* amorphous WO<sub>3</sub> with an OH density of 4.1 nm⁻², as a model of native W oxide, reaction Mo(MeCp)(CO)2(NO) → Mo(CO)2(NO)* + MeCp* (Mo(MeCp)(CO)2(NO) = dicarbonyl(methylcyclopentadienyl)(nitrosyl)molybdenum), surface cell area 1.46 nm², p = 10 Pa: transition-state theory on rev-vdW-DF2//r²SCAN+rVV10 (remark: this method missed its lab check on sticking probabilities; from a constrained structure, not a true saddle; one patch of a glass that a learned potential made; with estimated vibrations) log10 of the forward rate constant from the adsorbed state (s⁻¹) at 250 °C -1.0
* amorphous SiO2 with 4.1 OH per nm², reaction O-H* + CoCp(CO)2 → O-Co(CO)2* + CpH (CoCp(CO)2 = dicarbonyl(cyclopentadienyl)cobalt) at a full inhibitor layer of acetic acid (bound by AcOH + OH* → C2H3O2* + H2O; 3.4 per nm²), less one molecule per cell,, 1.45 nm² cell, gas at 10 Pa: transition-state theory on optB88-vdW//r²SCAN+rVV10 (remark: not checked against measurements; one patch of a glass that a learned potential made; the slab has a lower form; with estimated vibrations) log10 of the forward rate constant from the adsorbed state (s⁻¹) at 250 °C -5.5